## TaRe3S4Te4 in R3m, Sb substituting for Te (next to 3 Re), 1 in 16
PBEsol results
density of states within about 0.4 eV of the Fermi level: 0.429 states/eV per atom

## C1 Ge3 in Imm2, No. 44
GFN1-xTB (tight binding) results
density of states within about 0.4 eV of the Fermi level: 0.069 states/eV per atom
shear modulus (Hill average): 50.05 GPa
Young's modulus (Hill average): 128.3 GPa
highest zone-centre vibration of the computed cell: 518.0 cm⁻¹
energy of mixing from Ge and C in the P63/mmc structure: 699.3 meV/atom
Poisson's ratio (Hill average): 0.282

## ζ′-Au5Sn
HISS results
density of states within about 0.4 eV of the Fermi level: 0.215 states/eV per atom

## Ag2 Ge2 La1 Sr1 in P-3m1, No. 164
r2SCAN+SOC results
density of states within about 0.4 eV of the Fermi level: 0.580 states/eV per atom

## B2 Ge1 Ir5 Mg2 in P4/mbm, No. 127, Sb atom occupying a Ge lattice site (Sb_Ge), site fraction 1/4
PBEsol results
density of states within about 0.4 eV of the Fermi level: 0.189 states/eV per atom

## Pt3Au2 in P-3m1, neutral C interstitial, 35-atom cell
r2SCAN results
density of states within about 0.4 eV of the Fermi level: 0.711 states/eV per atom

## Ag5Cu2Au in Pmm2
LDA results
density of states within about 0.4 eV of the Fermi level: 0.272 states/eV per atom

## Ge1 Rh2 Si1 Zn4 in P-6m2, No. 187, neutral Ge self-interstitial (Ge_i), simulation box of 32 atoms
PBEsol results
remark: doubtful: the average over energy may be far from the value at the Fermi level itself, and can even change the other way
density of states within about 0.4 eV of the Fermi level: 0.251 states/eV per atom

## Ge1 S1 in Amm2, No. 38, neutral Ge vacancy (V_Ge) (4-fold site), simulation box of 24 atoms
r2SCAN+rVV10 results
density of states within about 0.4 eV of the Fermi level: 0.257 states/eV per atom

## Sb2 Si1 V4 in C2/c, No. 15, Ge atom occupying a Si lattice site (Ge_Si), site fraction 1/4
optB88-vdW results
density of states within about 0.4 eV of the Fermi level: 0.873 states/eV per atom

## Ta5W2CN6 in P3m1, Ti substituting for W (site 2 of 2), 25% Ti
optB86b-vdW results
density of states within about 0.4 eV of the Fermi level: 0.308 states/eV per atom

## C2 S1 Si1 Ti4 in P-6m2, No. 187
HISS results
density of states within about 0.4 eV of the Fermi level: 0.261 states/eV per atom